Within r2SCAN, α-Sn (Fd-3m) is found to have a theoretical Vickers hardness (Hv, empirical model) of 3.791 GPa, a vL (polycrystal) of 3.571 km s⁻¹, a polycrystalline transverse sound velocity of 2.122 km s⁻¹ and a Debye temperature from elastic constants of 213.1 K. Experiment gives it a Debye temperature of 210 K (gray). Experiment gives Sn (I41/amd) a Knoop hardness of 7.2 kgf/mm² (polycrystal, 50 g load), a longitudinal speed of sound of 3380 m/s (293 K) and a transverse speed of sound of 1.67 km/s (298 K).